Relaxed structures from a DFT study of N on O's site near the interface of Al2O3 on Al0.25Ga0.75N(0001)

They can include metastable forms and reference structures, such as a clean host or a free molecule. Learned potentials proposed many of the starting structures, and made any amorphous part.

A periodic cell (Al71Ga56H4N76O78, charge -1), relaxed in r2SCAN:
285
Lattice="11.4785 0 0 -0.4415 11.47 0 -0.3357 -0.4538 23.5157" pbc="T T T"
N 3.509 0.9 0.057
N 5.591 3.182 0.065
N 2.533 4.002 0.128
N 10.951 4.799 0.108
N 7.845 5.498 0.075
N 0.803 10.09 0.119
N 0.364 1.682 0.205
N 8.727 2.4 0.152
N 4.71 6.293 0.216
N 6.918 8.593 0.198
N 6.539 0.166 0.325
N 1.733 7.083 0.285
N 10.041 7.842 0.334
N 3.941 9.334 0.259
N 9.118 10.926 0.336
Al 5.18 1.465 0.736
Ga 2.189 2.176 0.725
Ga 10.488 3.003 0.732
Ga 7.354 3.722 0.688
Ga 4.326 4.462 0.768
Ga 1.222 5.255 0.797
Ga 9.574 6 0.805
Ga 6.539 6.763 0.783
Al 3.483 7.58 0.846
Ga 2.567 10.639 0.768
Ga 10.962 11.345 0.816
Al 8.286 0.721 0.878
Ga 0.355 8.356 0.86
Ga 8.669 9.096 0.897
Al 5.659 9.84 0.857
N 5.178 1.395 2.69
N 2.154 2.172 2.713
N 10.518 2.97 2.7
N 7.403 3.728 2.696
N 4.316 4.492 2.736
N 6.523 6.799 2.743
N 3.397 7.561 2.739
N 2.555 10.671 2.741
N 8.241 0.685 2.763
N 1.24 5.305 2.759
N 9.613 6.013 2.767
N 0.392 8.304 2.807
N 8.725 9.092 2.82
N 5.66 9.894 2.751
N 10.947 11.375 2.766
Al 6.504 0.185 3.341
Al 3.446 0.935 3.338
Ga 8.74 2.477 3.349
Ga 5.642 3.195 3.319
Ga 2.548 3.977 3.341
Ga 3.869 9.367 3.348
Ga 0.367 1.701 3.353
Ga 10.951 4.745 3.373
Ga 7.834 5.503 3.357
Ga 4.751 6.285 3.35
Al 1.682 7.044 3.376
Ga 10.068 7.806 3.38
Ga 6.951 8.581 3.402
Ga 0.809 10.116 3.396
Ga 9.164 10.893 3.392
N 6.525 0.177 5.246
N 3.409 0.897 5.261
N 0.315 1.723 5.318
N 8.789 2.475 5.315
N 5.649 3.214 5.284
N 2.546 3.977 5.301
N 10.931 4.704 5.341
N 7.814 5.544 5.316
N 4.798 6.315 5.313
N 1.668 7.034 5.278
N 10.036 7.837 5.337
N 3.843 9.386 5.305
N 0.828 10.126 5.348
N 9.174 10.838 5.35
N 6.992 8.561 5.358
Ga 8.289 0.68 5.924
Ga 5.179 1.429 5.9
Ga 2.102 2.191 5.942
Al 10.508 2.957 5.947
Ga 7.42 3.732 5.914
Ga 4.323 4.506 5.887
Ga 1.225 5.253 5.948
Ga 9.61 6.024 5.917
Al 6.534 6.806 5.907
Ga 3.432 7.58 5.914
Ga 0.349 8.326 5.934
Al 8.737 9.085 5.929
Ga 5.637 9.867 5.914
Al 2.554 10.632 5.924
Ga -0.086 -0.082 5.958
N 4.276 4.495 7.831
N 6.54 6.807 7.797
N 8.758 9.096 7.827
N 2.573 10.606 7.827
N -0.053 -0.052 7.92
N 8.291 0.704 7.886
N 5.166 1.443 7.854
N 2.064 2.226 7.924
N 10.505 2.903 7.86
N 7.446 3.698 7.871
N 1.257 5.224 7.927
N 9.624 6.01 7.863
N 3.438 7.623 7.869
N 0.353 8.314 7.886
N 5.591 9.874 7.865
Ga 5.634 3.234 8.436
Ga 4.764 6.298 8.411
Ga 6.968 8.617 8.442
Ga 6.507 0.191 8.502
Ga 3.401 0.921 8.511
Al 0.337 1.687 8.541
Al 8.756 2.447 8.462
Al 2.579 3.967 8.477
Ga 10.913 4.718 8.504
Ga 7.846 5.522 8.466
Ga 1.685 7.052 8.504
Ga 10.063 7.791 8.505
Al 3.862 9.377 8.471
Ga 0.813 10.093 8.534
Ga 9.2 10.882 8.499
N 8.785 2.464 10.346
N 4.775 6.279 10.33
N 5.61 3.268 10.373
N 2.663 3.977 10.386
N 7.818 5.533 10.415
N 6.944 8.696 10.376
N 3.862 9.413 10.367
N 9.22 10.879 10.446
N 6.466 0.204 10.465
N 3.373 0.888 10.482
N 0.31 1.679 10.491
N 10.884 4.694 10.477
N 1.701 7.029 10.478
N 10.068 7.756 10.452
N 0.856 10.042 10.501
Ga 7.412 3.712 10.915
Ga 1.245 5.199 10.885
Ga 5.128 1.513 11.033
Al 10.467 2.927 11.044
Al 4.392 4.561 10.981
Ga 6.51 6.862 10.962
Ga 3.503 7.596 10.975
Ga 8.753 9.103 11.005
Al 5.601 9.906 10.993
Ga 8.286 0.681 11.063
Ga 2.09 2.229 11.07
Ga 0.345 8.254 11.145
Al 2.559 10.596 11.113
Ga -0.054 -0.186 11.186
Ga 9.547 6.005 11.174
H 8.321 0.685 12.595
O 7.34 3.351 12.744
O 4.762 4.768 12.735
O 1.187 4.993 12.712
O 6.61 7.337 12.726
O 5.343 9.905 12.732
O 4.733 2.028 12.849
O 3.885 7.472 12.775
O 9.076 8.95 12.824
O 10.414 2.969 12.866
O 2.596 10.773 12.906
O 1.873 2.428 12.986
O 9.012 6.092 13
O 0.242 7.868 13.043
O -0.242 10.726 12.986
Al 5.696 3.388 13.624
Al 8.17 7.632 13.565
Al 8.766 2.833 13.738
Al 0.514 3.58 13.674
Al 5.332 8.288 13.701
Al 4 6.023 13.801
Al 0.849 6.369 13.784
Al 4.171 10.734 13.84
Al 3.317 2.177 13.993
Al 10.584 9.184 13.957
Al 1.148 11.152 14.187
O 8.69 1.265 14.611
O -0.35 5.314 14.567
O 2.418 6.17 14.647
O 5.556 0.4 14.817
O 4.144 3.57 14.824
Al 9.347 5.683 14.794
O 6.971 8.556 14.753
O 5.111 6.768 14.916
O 4.253 9.299 14.865
O 3.11 0.686 14.984
O 9.022 3.935 15.038
O 9.608 7.585 14.971
O 0.453 0.791 15.068
O 6.681 2.909 15.085
O 0.75 9.64 15.107
O 9.48 10.19 15.116
Al 10.177 0.445 15.258
Al 7.053 1.081 15.442
O 0.883 3.346 15.4
O 7.529 5.847 15.506
Al 8.01 9.536 15.846
Al 6.515 7.228 16.017
Al 7.502 4.137 16.174
Al -0.098 4.733 16.326
Al 4.525 0.756 16.366
Al 2.363 6.366 16.419
O 7.274 11.002 16.414
Al 0.569 1.93 16.565
Al 4.353 3.887 16.574
Al 4.035 9.036 16.562
O 2.52 8.111 16.715
O 10.307 1.323 16.751
O 9.759 5.659 16.77
O 0.738 6.157 16.837
Al 0.993 9.122 16.771
Al 9.65 7.44 16.907
O 6.166 1.341 17.041
O 7.991 8.153 16.97
O 3.828 2.287 17.097
O 5.935 4.447 17.212
O 5.312 7.946 17.226
O 3.27 5.129 17.282
O 10.802 8.749 17.259
O 3.973 10.662 17.289
O -0.189 3.418 17.553
O 8.486 3.702 17.662
Al 7.165 0.282 17.941
O 1.541 1.355 18.002
Al 9.612 2.389 17.953
O 1.555 9.826 18.341
O 8.497 1.097 18.642
Al 9.081 5.239 18.558
Al 3.255 2.231 18.777
O 9.698 7.049 18.815
Al 10.295 9.26 18.911
Al 5.883 4.563 19.039
Al 5.047 7.6 18.955
O -0.682 10.969 18.961
O 5.908 10.7 19.097
Al 1.482 -0.062 19.15
O 2.114 3.607 19.209
O 8.685 9.991 19.249
Al 4.083 10.59 19.241
Al 0.291 3.357 19.343
Al 2.916 5.238 19.255
O 4.641 5.932 19.302
O 1.676 6.576 19.344
O 3.721 8.745 19.27
O 3.491 0.572 19.434
O 10.546 2.078 19.483
O 4.792 3.212 19.507
O 10.644 4.83 19.503
Al 1.901 8.403 19.539
Al 9.86 0.4 19.566
O 7.521 5.119 19.573
Al -0.199 6.583 19.677
Al 7.105 9.602 19.748
O 6.48 8.013 19.819
O 0.07 8.42 19.891
N 1.479 -0.235 21.021
O 6.713 2.005 21.216
O 0.552 3.537 21.222
O 3.031 5.052 21.182
O 3.978 10.534 21.204
O 9.28 0.525 21.285
Al 5.216 2.853 21.384
O 5.783 4.685 21.432
O 10.806 6.292 21.448
O 2.003 8.562 21.364
Al 3.119 0.39 21.543
O 3.437 2.229 21.452
O 8.926 3.771 21.475
Al 7.581 5.049 21.509
O 7.229 9.675 21.518
O 8.013 6.846 21.612
O 4.804 7.564 21.61
Al 10.591 4.47 21.694
O 10.027 9.194 21.652
Al 0.476 9.625 21.668
Al 8.331 2.039 21.766
Al 2.243 3.548 21.754
Al 6.61 7.992 21.765
Al 4.456 5.817 21.86
Al 3.631 8.93 21.898
Al 9.632 7.468 22.017
Al 8.756 10.392 22.027
H 0.081 1.15 22.698
H 6.217 -0.305 22.814
H 1.362 6.667 22.779

A periodic cell (Al71Ga56H4N76O78, charge -1), relaxed in r2SCAN:
285
Lattice="11.4785 0 0 -0.4415 11.47 0 -0.3357 -0.4538 23.5157" pbc="T T T"
N 3.45 0.915 0.029
N 8.716 2.405 0.133
N 5.562 3.193 0.055
N 2.527 4.023 0.14
N 10.937 4.816 0.095
N 7.834 5.505 0.067
N 0.773 10.124 0.092
N 4.701 6.306 0.221
N 6.895 8.613 0.184
N 6.508 0.179 0.314
N 0.347 1.711 0.261
N 1.715 7.103 0.276
N 10.017 7.861 0.331
N 3.905 9.351 0.251
N 9.085 10.933 0.344
Al 5.145 1.473 0.717
Ga 10.454 3.03 0.742
Ga 7.343 3.721 0.666
Ga 2.17 2.208 0.754
Ga 4.317 4.481 0.78
Ga 1.202 5.271 0.796
Ga 9.561 6.013 0.799
Ga 6.532 6.776 0.777
Al 3.467 7.592 0.844
Ga 0.332 8.377 0.848
Al 5.632 9.853 0.848
Ga 2.534 10.654 0.769
Ga 10.926 11.363 0.829
Al 8.26 0.738 0.876
Ga 8.642 9.109 0.901
N 5.15 1.405 2.674
N 2.138 2.189 2.728
N 10.495 2.989 2.707
N 7.383 3.738 2.683
N 4.301 4.506 2.74
N 6.509 6.813 2.737
N 3.379 7.574 2.735
N 5.638 9.905 2.741
N 2.531 10.686 2.735
N 8.217 0.699 2.76
N 1.222 5.32 2.758
N 9.597 6.027 2.761
N 0.374 8.321 2.796
N 8.703 9.104 2.821
N 10.924 11.387 2.772
Al 6.481 0.197 3.336
Al 3.427 0.948 3.345
Ga 5.626 3.204 3.315
Ga 2.532 3.997 3.35
Ga 3.849 9.38 3.347
Ga 0.345 1.718 3.357
Ga 8.717 2.49 3.351
Ga 10.933 4.762 3.378
Ga 7.817 5.512 3.35
Ga 4.738 6.3 3.35
Al 1.663 7.06 3.373
Ga 10.05 7.819 3.379
Ga 6.931 8.594 3.403
Ga 0.788 10.129 3.4
Ga 9.139 10.906 3.395
N 6.507 0.188 5.24
N 3.393 0.906 5.262
N 0.299 1.734 5.318
N 8.771 2.486 5.314
N 5.634 3.223 5.278
N 2.532 3.99 5.304
N 10.915 4.717 5.342
N 7.798 5.555 5.309
N 4.784 6.327 5.311
N 1.652 7.048 5.274
N 10.02 7.849 5.334
N 3.827 9.398 5.302
N 0.812 10.137 5.348
N 9.156 10.848 5.349
N 6.975 8.573 5.357
Ga 8.271 0.69 5.926
Ga 5.165 1.439 5.904
Ga 2.086 2.202 5.945
Al 10.492 2.969 5.947
Ga 7.403 3.743 5.914
Ga 4.311 4.517 5.888
Ga 9.592 6.036 5.919
Al 6.519 6.816 5.909
Ga 3.418 7.591 5.916
Ga 0.333 8.337 5.937
Al 8.721 9.096 5.931
Ga 5.62 9.878 5.917
Al 2.538 10.642 5.928
Ga 11.375 -0.072 5.961
Ga 1.21 5.267 5.951
N 4.267 4.503 7.83
N 6.528 6.816 7.797
N 8.745 9.105 7.828
N 2.559 10.613 7.828
N -0.066 -0.045 7.92
N 8.278 0.713 7.886
N 5.154 1.451 7.854
N 2.053 2.234 7.922
N 10.492 2.911 7.857
N 7.432 3.707 7.867
N 1.247 5.234 7.927
N 9.608 6.02 7.862
N 3.428 7.631 7.869
N 0.339 8.323 7.886
N 5.579 9.884 7.865
Ga 5.624 3.241 8.442
Ga 4.755 6.306 8.417
Ga 6.956 8.625 8.448
Ga 6.497 0.2 8.508
Ga 3.39 0.928 8.515
Al 0.326 1.694 8.541
Al 8.742 2.457 8.46
Al 2.57 3.975 8.476
Ga 10.899 4.727 8.502
Ga 7.831 5.529 8.472
Ga 1.674 7.063 8.506
Ga 10.049 7.8 8.51
Al 3.85 9.386 8.475
Ga 0.8 10.102 8.542
Ga 9.188 10.891 8.506
N 8.773 2.473 10.34
N 4.769 6.282 10.335
N 5.603 3.268 10.376
N 2.658 3.981 10.382
N 7.804 5.536 10.419
N 6.934 8.704 10.382
N 3.853 9.423 10.369
N 6.462 0.212 10.47
N 3.365 0.893 10.482
N 0.302 1.685 10.485
N 10.874 4.7 10.469
N 1.695 7.038 10.476
N 10.056 7.763 10.454
N 0.844 10.05 10.505
N 9.21 10.888 10.453
Ga 7.402 3.715 10.931
Ga 1.238 5.205 10.872
Ga 5.12 1.516 11.042
Al 10.456 2.931 11.034
Al 4.388 4.562 10.986
Ga 6.503 6.869 10.976
Ga 3.497 7.605 10.975
Ga 8.744 9.11 11.015
Al 5.592 9.916 11.001
Ga 8.281 0.694 11.067
Ga 2.082 2.233 11.069
Al 2.548 10.602 11.121
Ga -0.064 -0.177 11.199
Ga 9.537 6.009 11.174
Ga 0.335 8.258 11.15
H 8.338 0.728 12.602
O 4.774 4.755 12.74
O 1.185 4.989 12.69
O 6.615 7.356 12.737
O 5.336 9.931 12.738
O 10.403 2.953 12.849
O 7.333 3.323 12.756
O 3.907 7.487 12.769
O 9.075 8.965 12.832
O 4.733 2.005 12.865
O 2.585 10.78 12.909
O 1.866 2.42 12.981
O 8.996 6.092 12.988
O 0.236 7.864 13.039
O -0.249 10.739 12.999
Al 0.491 3.586 13.649
Al 8.179 7.643 13.583
Al 8.766 2.779 13.738
Al 5.704 3.361 13.651
Al 5.342 8.315 13.711
Al 4.028 6.033 13.78
Al 0.848 6.362 13.772
Al 4.157 10.76 13.851
Al 3.306 2.175 13.999
Al 10.575 9.191 13.97
Al 1.127 11.162 14.21
O -0.358 5.294 14.525
O 8.693 1.232 14.649
O 2.438 6.153 14.603
O 4.152 3.553 14.833
Al 9.337 5.653 14.774
O 6.967 8.574 14.768
O 5.575 0.38 14.856
O 5.109 6.774 14.924
O 4.247 9.313 14.864
O 3.119 0.677 14.985
O 9.022 3.904 15.015
O 9.596 7.562 14.961
O 0.427 0.773 15.133
O 6.683 2.875 15.119
O 0.747 9.616 15.089
O 9.48 10.172 15.166
Al 10.154 0.432 15.367
O 0.877 3.344 15.357
Al 7.07 1.051 15.508
O 7.52 5.801 15.504
Al 8.006 9.523 15.91
Al 6.528 7.203 16.017
Al 7.552 4.088 16.193
Al -0.072 4.751 16.299
Al 4.55 0.747 16.387
Al 2.401 6.354 16.366
O 7.332 11.016 16.507
Al 0.542 1.99 16.577
Al 4.382 3.879 16.575
Al 4.052 9.04 16.555
O 9.774 5.609 16.729
O 0.749 6.231 16.724
O 2.56 8.088 16.697
Al 0.99 9.009 16.713
O 10.29 1.378 16.831
Al 9.635 7.388 16.914
O 7.969 8.07 16.946
O 6.173 1.299 17.094
O 3.866 2.285 17.119
O 5.962 4.417 17.237
O 5.313 7.947 17.233
O 10.804 8.702 17.233
O 3.275 5.124 17.271
O 3.943 10.654 17.313
O -0.011 3.502 17.568
O 8.562 3.628 17.688
O 1.586 1.363 17.928
Al 7.211 0.309 18.059
Al 9.508 2.18 18.174
O 1.546 9.766 18.291
Al 9.105 5.169 18.546
Al 3.293 2.24 18.791
O 9.69 6.94 18.769
Al 10.301 9.349 18.821
Al 1.579 -0.086 18.946
O 8.375 1.149 18.942
Al 5.036 7.592 18.95
O -0.655 11.026 18.9
Al 5.899 4.532 19.053
O 8.665 9.719 19.079
O 5.882 10.658 19.118
O 2.18 3.617 19.237
Al 2.925 5.264 19.249
Al 4.084 10.568 19.245
Al 0.366 3.474 19.314
O 4.646 5.915 19.299
O 1.638 6.573 19.339
O 3.694 8.725 19.297
O 3.386 0.521 19.436
O 4.832 3.16 19.539
Al 1.869 8.385 19.513
O 10.709 2.144 19.558
O 10.649 4.824 19.562
O 7.533 5.082 19.579
Al -0.254 6.607 19.677
Al 7.137 9.567 19.699
O 6.432 8.005 19.858
O 0.021 8.452 19.862
Al 10.936 0.584 20.282
N 1.205 -0.062 20.965
O 0.585 3.584 21.237
O 3.031 5.09 21.189
O 3.85 10.572 21.205
O 6.705 1.948 21.293
O 1.94 8.683 21.325
O 9.545 0.563 21.42
O 3.404 2.233 21.436
Al 5.227 2.834 21.418
O 5.78 4.681 21.436
Al 3.01 0.438 21.534
O 8.93 3.76 21.463
Al 7.58 5.051 21.5
O 10.789 6.33 21.454
O 7.236 9.71 21.483
O 7.988 6.857 21.611
O 4.759 7.585 21.628
Al 0.39 9.627 21.644
Al 8.36 2.018 21.713
Al 10.59 4.491 21.664
Al 6.587 8.02 21.749
O 10.011 9.217 21.664
Al 2.258 3.589 21.77
Al 4.463 5.829 21.868
Al 3.588 8.949 21.893
Al 9.597 7.485 22.014
Al 8.741 10.408 22.032
H 6.203 -0.277 22.803
H 0.063 1.199 22.76
H 1.334 6.669 22.771

A periodic cell (Al71Ga56H4N76O78, charge +1), relaxed in r2SCAN:
285
Lattice="11.4785 0 0 -0.4415 11.47 0 -0.3357 -0.4538 23.5157" pbc="T T T"
N 5.584 3.177 0.023
N 2.553 3.984 0.104
N 7.87 5.482 0.083
N 0.808 10.036 0.137
N 0.363 1.661 0.239
N 8.736 2.392 0.19
N 10.973 4.761 0.155
N 4.727 6.306 0.184
N 6.94 8.606 0.164
N 3.961 9.333 0.239
N 6.544 0.163 0.306
N 1.748 7.059 0.29
N 10.05 7.803 0.371
N 9.135 10.909 0.367
Al 5.169 1.446 0.708
Ga 2.176 2.171 0.739
Ga 7.364 3.713 0.713
Ga 10.495 2.975 0.788
Ga 4.334 4.477 0.761
Ga 1.246 5.234 0.824
Ga 6.56 6.769 0.771
Al 3.496 7.575 0.843
Ga 2.568 10.611 0.772
Al 8.292 0.707 0.9
Ga 9.588 5.967 0.853
Ga 0.363 8.311 0.904
Ga 8.681 9.076 0.918
Al 5.677 9.835 0.855
Ga 10.981 11.32 0.852
N 5.166 1.387 2.653
N 2.157 2.164 2.708
N 10.517 2.956 2.731
N 7.393 3.718 2.696
N 4.318 4.488 2.714
N 6.526 6.795 2.725
N 3.4 7.555 2.728
N 5.662 9.886 2.739
N 2.557 10.662 2.726
N 8.237 0.673 2.771
N 1.247 5.29 2.769
N 9.614 5.994 2.793
N 0.395 8.284 2.83
N 8.725 9.078 2.829
N 10.952 11.358 2.784
Al 6.497 0.177 3.338
Al 3.444 0.925 3.34
Ga 5.632 3.184 3.319
Ga 4.756 6.281 3.35
Ga 0.37 1.687 3.373
Ga 8.732 2.465 3.366
Ga 2.556 3.966 3.353
Ga 10.957 4.731 3.4
Ga 7.825 5.495 3.368
Al 1.691 7.03 3.391
Ga 10.066 7.792 3.403
Ga 6.949 8.573 3.41
Ga 3.873 9.357 3.351
Ga 0.814 10.1 3.411
Ga 9.161 10.88 3.406
N 6.51 0.173 5.236
N 3.402 0.889 5.254
N 0.311 1.716 5.324
N 8.775 2.472 5.319
N 5.636 3.207 5.274
N 2.543 3.968 5.301
N 7.8 5.539 5.317
N 4.79 6.308 5.306
N 1.666 7.024 5.284
N 10.028 7.83 5.346
N 3.836 9.378 5.298
N 10.925 4.698 5.354
N 6.98 8.555 5.357
N 0.825 10.116 5.352
N 9.164 10.831 5.354
Ga 8.274 0.674 5.922
Ga 5.17 1.424 5.902
Ga 2.097 2.184 5.948
Ga 7.404 3.727 5.918
Ga 4.316 4.502 5.892
Ga 9.597 6.017 5.922
Al 6.52 6.802 5.913
Ga 3.427 7.574 5.921
Ga 0.344 8.316 5.938
Al 8.725 9.078 5.933
Ga 5.626 9.863 5.914
Al 2.55 10.624 5.925
Ga 11.385 -0.091 5.958
Al 10.498 2.949 5.951
Ga 1.221 5.246 5.956
N 4.26 4.494 7.833
N 6.516 6.806 7.8
N 8.736 9.092 7.826
N 2.563 10.602 7.822
N -0.065 -0.057 7.913
N 8.271 0.703 7.878
N 5.153 1.444 7.851
N 2.053 2.223 7.926
N 10.485 2.898 7.86
N 7.423 3.698 7.87
N 1.241 5.22 7.929
N 9.602 6.008 7.862
N 3.424 7.619 7.875
N 0.339 8.308 7.884
N 5.573 9.873 7.86
Ga 5.614 3.233 8.441
Ga 4.745 6.294 8.422
Ga 6.945 8.617 8.44
Ga 6.491 0.187 8.496
Ga 3.392 0.914 8.502
Al 0.321 1.684 8.529
Al 8.731 2.445 8.455
Al 2.563 3.967 8.476
Ga 10.892 4.716 8.492
Ga 7.822 5.522 8.461
Ga 1.668 7.047 8.504
Ga 10.046 7.791 8.493
Al 3.848 9.375 8.473
Ga 0.803 10.09 8.521
Ga 9.183 10.882 8.479
N 8.748 2.466 10.34
N 4.744 6.275 10.347
N 5.581 3.271 10.382
N 2.634 3.981 10.389
N 7.783 5.541 10.41
N 10.044 7.764 10.441
N 6.911 8.7 10.377
N 3.841 9.414 10.372
N 9.199 10.884 10.419
N 6.447 0.202 10.457
N 3.366 0.882 10.473
N 0.288 1.682 10.482
N 10.85 4.697 10.462
N 1.674 7.023 10.483
N 0.843 10.044 10.482
Ga 7.382 3.719 10.909
Ga 1.207 5.195 10.877
Ga 8.266 0.677 11.049
Ga 5.119 1.508 11.024
Ga 2.082 2.216 11.023
Al 10.431 2.929 11.012
Al 4.359 4.558 10.993
Ga 6.478 6.871 10.957
Ga 3.472 7.601 10.968
Ga 8.726 9.113 10.964
Al 5.573 9.916 11.004
Ga -0.078 -0.19 11.143
Ga 9.516 6.016 11.139
Ga 0.323 8.262 11.127
Al 2.538 10.598 11.109
H 8.304 0.653 12.577
O 1.088 4.962 12.712
O 6.532 7.367 12.732
O 5.29 9.948 12.75
O 10.38 2.975 12.841
O 7.311 3.389 12.752
O 4.692 4.747 12.774
O 3.83 7.504 12.783
O 9.013 8.979 12.792
O 4.75 1.997 12.862
O 1.903 2.394 12.949
O -0.271 10.676 12.933
O 2.551 10.8 12.91
O 8.935 6.128 12.966
O 0.202 7.874 13.028
Al 8.096 7.679 13.525
Al 5.674 3.385 13.638
Al 0.534 3.461 13.566
Al 8.739 2.876 13.726
Al 5.263 8.332 13.697
Al 3.961 6.052 13.785
Al 0.81 6.367 13.756
Al 10.53 9.202 13.881
Al 4.12 10.785 13.867
Al 3.327 2.134 13.98
Al 1.086 11.157 14.144
O 8.612 1.295 14.554
O -0.421 5.511 14.647
O 2.381 6.146 14.632
Al 9.288 5.715 14.704
O 0.329 0.886 14.831
O 6.922 8.577 14.778
O 5.514 0.427 14.886
O 4.134 3.47 14.893
O 5.054 6.784 14.928
O 9.512 7.629 14.923
O 4.214 9.341 14.891
O 3.077 0.679 15.005
O 9.02 3.981 15.038
Al 10.094 0.465 15.144
O 6.676 2.951 15.106
O 0.678 9.667 15.115
O 9.436 10.205 15.077
O 0.806 3.425 15.298
Al 7.02 1.131 15.454
O 7.52 5.887 15.553
Al 7.961 9.597 15.83
Al 6.449 7.239 15.995
Al 7.51 4.158 16.197
Al 0.462 1.972 16.34
Al -0.135 4.795 16.303
Al 4.492 0.792 16.418
Al 2.372 6.337 16.4
O 7.279 11.072 16.431
O 10.23 1.34 16.646
Al 4.356 3.842 16.623
Al 4.019 9.052 16.582
Al 9.582 7.497 16.729
O 2.52 8.09 16.698
Al 0.952 9.021 16.715
O 9.733 5.749 16.88
O 0.77 6.143 16.914
O 8.012 8.273 17.029
O 6.174 1.395 17.09
O 5.944 4.44 17.247
O 5.314 7.972 17.237
O 3.838 2.277 17.296
O 3.296 5.132 17.306
O 10.772 8.697 17.309
O 3.96 10.685 17.357
O 1.393 1.083 17.49
O -0.169 3.417 17.489
O 8.512 3.695 17.674
Al 9.648 2.375 17.928
Al 7.227 0.373 17.966
O 1.498 9.741 18.295
Al 9.11 5.253 18.574
Al 1.71 -0.038 18.681
O 8.62 1.048 18.722
O 9.684 7.086 19.045
Al 5.115 7.627 18.976
Al 10.171 8.803 18.994
Al 3.525 2.329 19.061
Al 5.966 4.597 19.057
O 5.998 10.734 19.104
O 2.178 3.554 19.188
Al 2.957 5.249 19.226
Al 0.337 3.417 19.282
O 4.701 5.946 19.315
O 3.748 8.759 19.26
O 9.002 10.101 19.304
Al 4.156 10.581 19.252
O 3.297 0.521 19.405
O 10.648 2.104 19.423
O 10.699 4.852 19.444
O 1.714 6.566 19.391
Al 1.941 8.38 19.537
O 4.978 3.207 19.609
O 7.582 5.136 19.598
Al 10.05 0.468 19.721
Al 7.287 9.669 19.689
Al -0.133 6.518 19.762
O 6.586 8.092 19.766
O 0.402 -0.117 19.895
O 0.123 8.407 19.962
O 3.091 5.031 21.147
N 1.193 -0.251 21.241
O 0.583 3.561 21.187
O 3.914 10.584 21.153
O 6.765 1.957 21.26
O 3.42 2.206 21.296
O 9.39 0.55 21.375
O 2.044 8.604 21.351
Al 3.028 0.395 21.535
Al 5.32 2.869 21.506
O 8.972 3.752 21.484
O 5.839 4.703 21.464
Al 7.626 5.048 21.55
O 10.843 6.235 21.505
O 4.854 7.602 21.542
O 7.323 9.713 21.462
O 8.021 6.84 21.619
Al 2.261 3.565 21.745
Al 6.665 8.036 21.732
O 10.022 9.11 21.683
Al 0.417 9.444 21.722
Al 8.373 2.032 21.826
Al 10.627 4.42 21.782
Al 4.501 5.839 21.835
Al 3.67 8.951 21.896
Al 9.633 7.393 22.07
Al 8.821 10.389 22.076
H 0.065 1.111 22.735
H 6.259 -0.295 22.796
H 1.36 6.629 22.787
N 3.134 0.429 23.503
